DFT results

BaCuScSe3 (#63) by SevenNet-l3i5 (machine-learned potential) -> average volume per atom 25 Å^3/atom